Calculated properties

amorphous SiO2 surface bearing 4.1 OH groups per nm², reaction O-[C3H9Si]* + NiCp2 → O-Ni(C5H5)* + [C3H9Si]C5H5 (NiCp2 = bis(cyclopentadienyl)nickel) at a full inhibitor layer of (dimethylamino)trimethylsilane (bound by SiMe3(NMe2) + H* → SiC3H9* + C2H7N; 2.8 per nm²), less one molecule per cell,, in-plane cell area 1.45 nm², pressure of the gas 10 Pa
functional: transition-state theory on HSE06-D3(BJ)//r2SCAN+rVV10
remark: not checked against measurements; a higher saddle may lie on the way; an unconfirmed saddle; includes a rearrangement of the surface; one patch of a glass that a learned potential made; the slab has a lower form; with estimated vibrations
log10 of the site-normalized net reaction rate in s⁻¹ at 150 °C, with competing channels neglected: -35.5
log10 of the site-normalized net reaction rate in s⁻¹ at 250 °C, with competing channels neglected: -28.8
log10 of the site-normalized net reaction rate in s⁻¹ at 350 °C, with competing channels neglected: -24.3

amorphous Si3N4 with 4.3 NH2 and 4.3 NH per nm², reaction N-H* + Mn(iPr-amd)2 → N-Mn(iPr-amd)* + HiPr-amd (Mn(iPr-amd)2 = bis(N,N'-diisopropylacetamidinato)manganese), 2.33 nm² cell, gas at 10 Pa
functional: transition-state theory on r2SCAN+rVV10
remark: this method missed its lab check on sticking probabilities; a higher saddle may lie on the way; its edge-sharing tetrahedra may be unusually reactive; one patch of a glass that a learned potential made; the adsorbed molecule has a nearly broken bond; the slab has a lower form
Arrhenius activation energy for reaction from the adsorbed state (250 °C): 0.10 eV
log₁₀ of the Arrhenius prefactor for the surface reaction starting from the adsorbed state, in s⁻¹, at 250 °C: 12.9
log k (base 10, k in s⁻¹) for the surface reaction from the adsorbed state at 250 °C: 12.0

clean rhodium (111) surface, reaction [C4H9S]* + Hf(NMe2)4 → NMe2* + [C4H9S]Hf(NMe2)3 (Hf(NMe2)4 = tetrakis(dimethylamido)hafnium) at a full inhibitor layer of butanethiol (bound by BuSH → C4H9S* + ½ H2; 7.0 per nm²), lateral cell area: 0.99 nm²
functional: rev-vdW-DF2//r2SCAN+rVV10
remark: not checked against measurements; a surface atom is drawn up, over an unknown barrier; an inhibitor lifts off the surface, over an unknown barrier; from a constrained structure, not a true saddle; its electronic state is in doubt; r2SCAN+rVV10's magnetism here may be an artefact
energy of the transition state with respect to the separated reactants: 3.27 eV
activation barrier from the adsorbed state: 3.70 eV

bare W(110), reaction HfCpCl3 → C5H4Cl3Hf* + H* (by C-H scission; HfCpCl3 = trichloro(cyclopentadienyl)hafnium) at a full inhibitor layer of butanethiol (bound by BuSH → C4H9S* + ½ H2; 6.1 per nm²), less one molecule per cell,, 1.48 nm² cell
functional: optB88-vdW//r2SCAN+rVV10
remark: not checked against measurements; the inhibitors move aside, over an unknown barrier; the reference layer relaxed to a lower form
energy of the transition state with respect to the separated reactants: 1.02 eV
activation barrier from the adsorbed state: 1.68 eV
increase in TS energy caused by the inhibitor, relative to the uninhibited surface, each at its best site: 3.22 eV
E(adsorbed products) − E(separated reactants): -0.20 eV